Simulation summary

bare Ru(0001) surface, reaction HfCl4 → HfCl3* + Cl* at a full inhibitor layer of benzotriazole (bound by benzotriazole → C6H5N3*; 1.9 per nm²), less one molecule per cell,, 1.57 nm² cell, gas at 10 Pa by transition-state theory on optB88-vdW//r2SCAN+rVV10 (remark: not checked against measurements; the product can fall back, so it assumes a further step that takes 1 s; with estimated vibrations) => base-10 logarithm of the per-site net rate in s⁻¹ at 150 °C, assuming no competing reactions -0.7, base-10 logarithm of the per-site net rate in s⁻¹ at 250 °C, assuming no competing reactions -0.4, base-10 logarithm of the per-site net rate in s⁻¹ at 350 °C, assuming no competing reactions -0.3
a-SiO2 (4.1 OH/nm²), reaction [C2H3O2]* + Hf(OiPr)4 → OiPr* + [C2H3O2]Hf(OiPr)3 (Hf(OiPr)4 = tetraisopropoxohafnium) at a full inhibitor layer of acetic acid (bound by AcOH + OH* → C2H3O2* + H2O; 3.4 per nm²), 1.45 nm² cell, gas at 10 Pa by transition-state theory on ωB97M-V//r2SCAN+rVV10 (remark: not checked against measurements; an unconfirmed saddle; one patch of a glass that a learned potential made; the slab has a lower form; with estimated vibrations) => base-10 logarithm of the per-site net rate in s⁻¹ at 150 °C, assuming no competing reactions 3.2, base-10 logarithm of the per-site net rate in s⁻¹ at 250 °C, assuming no competing reactions 3.5, base-10 logarithm of the per-site net rate in s⁻¹ at 350 °C, assuming no competing reactions 2.1
bare W(110) surface, reaction AlMe2(OiPr) → AlC4H10O* + CH3* (AlMe2(OiPr) = isopropoxodimethylaluminium) at a full inhibitor layer of acetylacetone (enol) (bound by Hacac → C5H7O2* + ½ H2; 2.7 per nm²), less one molecule per cell,, 1.48 nm² cell, gas at 10 Pa by transition-state theory on rev-vdW-DF2//r2SCAN+rVV10 (remark: not checked against measurements; from a constrained structure, not a true saddle; the product can fall back, so it assumes a further step that takes 1 s; with estimated vibrations) => base-10 logarithm of the per-site net rate in s⁻¹ at 150 °C, assuming no competing reactions 4.1, base-10 logarithm of the per-site net rate in s⁻¹ at 250 °C, assuming no competing reactions 3.5, base-10 logarithm of the per-site net rate in s⁻¹ at 350 °C, assuming no competing reactions 3.0
a-HfO2 (6.7 OH/nm²), reaction O-[C4H12NSi]* + Hf(NEtMe)4 → O-Hf(NEtMe)3* + [C4H12NSi]NEtMe (Hf(NEtMe)4 = tetrakis(ethylmethylamido)hafnium) at a full inhibitor layer of bis(dimethylamino)dimethylsilane (bound by SiMe2(NMe2)2 + H* → SiC4H12N* + C2H7N; 1.7 per nm²), 1.19 nm² cell, gas at 10 Pa by transition-state theory on HSE06-D3(BJ)//r2SCAN+rVV10 (remark: not checked against measurements; a higher saddle may lie on the way; from a constrained structure, not a true saddle; one patch of a glass that a learned potential made; other bonds change too; the true top may be higher; with estimated vibrations) => base-10 logarithm of the per-site net rate in s⁻¹ at 150 °C, assuming no competing reactions -17.6, base-10 logarithm of the per-site net rate in s⁻¹ at 250 °C, assuming no competing reactions -15.3, base-10 logarithm of the per-site net rate in s⁻¹ at 350 °C, assuming no competing reactions -13.7
bare TiN(100), reaction [C2H2N3]* + Ru(EtCp)2 → EtCp* + [C2H2N3]Ru(EtCp)* (Ru(EtCp)2 = bis(ethylcyclopentadienyl)ruthenium) at a full inhibitor layer of 1,2,4-triazole (bound by triazole → C2H2N3* + ½ H2; 5.6 per nm²), less one molecule per cell,, 1.78 nm² cell, gas at 10 Pa by transition-state theory on rev-vdW-DF2//r2SCAN+rVV10 (remark: not checked against measurements; a lower path may exist; from a constrained structure, not a true saddle; the final products' energy is unknown; with estimated vibrations) => base-10 logarithm of the per-site net rate in s⁻¹ at 150 °C, assuming no competing reactions -60.0, base-10 logarithm of the per-site net rate in s⁻¹ at 250 °C, assuming no competing reactions -48.7, base-10 logarithm of the per-site net rate in s⁻¹ at 350 °C, assuming no competing reactions -41.0
bare Cu(111) surface, reaction RuCp2 → C10H9Ru* + H* (by C-H scission; RuCp2 = bis(cyclopentadienyl)ruthenium) at a full inhibitor layer of 3-hexyne (bound by hexyne → C6H9* + ½ H2; 2.7 per nm²), less one molecule per cell,, 1.48 nm² cell, gas at 10 Pa by transition-state theory on optB88-vdW//r2SCAN+rVV10 (remark: not checked against measurements; an unconfirmed saddle; assumes that the H is carried off; the inhibitors move aside, over an unknown barrier; with estimated vibrations) => base-10 logarithm of the per-site net rate in s⁻¹ at 150 °C, assuming no competing reactions -5.3, base-10 logarithm of the per-site net rate in s⁻¹ at 250 °C, assuming no competing reactions -4.2, base-10 logarithm of the per-site net rate in s⁻¹ at 350 °C, assuming no competing reactions -3.5
a-Al2O3 (7.2 OH/nm²), reaction C6H6N* + H* → aniline at a full inhibitor layer of aniline (bound by aniline + OH* → C6H6N* + H2O; 4.5 per nm²), 1.11 nm² cell by transition-state theory on HSE06-D3(BJ)//r2SCAN+rVV10 (remark: r2SCAN+rVV10 missed its lab check on layers' densities and losses; one patch of a glass that a learned potential made; the loss may only thin the layer; the slab has a lower form) => base-10 logarithm of the per-site net rate in s⁻¹ at 150 °C, assuming no competing reactions 0.4, base-10 logarithm of the per-site net rate in s⁻¹ at 250 °C, assuming no competing reactions 3.9, base-10 logarithm of the per-site net rate in s⁻¹ at 350 °C, assuming no competing reactions 6.3, base-10 logarithm of the per-site net rate in s⁻¹ at 450 °C, assuming no competing reactions 8.0
amorphous Si3N4 film surface with NH2 and NH site densities of 4.3 and 4.3 nm⁻², respectively, reaction N-H* + Ru(dmpd)2 → N-Ru(dmpd)* + Hdmpd (Ru(dmpd)2 = bis(2,4-dimethylpentadienyl)ruthenium) at a full inhibitor layer of acetic acid (bound by AcOH + NH2* → C2H3O2* + NH3; 4.3 per nm²), 1.16 nm² cell, gas at 10 Pa by transition-state theory on HSE06-D3(BJ)//r2SCAN+rVV10 (remark: not checked against measurements; a higher saddle may lie on the way; a spectator ligand has slipped on or left its metal; its edge-sharing tetrahedra may be unusually reactive; one patch of a glass that a learned potential made; the slab has a lower form; with estimated vibrations) => base-10 logarithm of the per-site net rate in s⁻¹ at 150 °C, assuming no competing reactions -36.3, base-10 logarithm of the per-site net rate in s⁻¹ at 250 °C, assuming no competing reactions -29.8, base-10 logarithm of the per-site net rate in s⁻¹ at 350 °C, assuming no competing reactions -25.3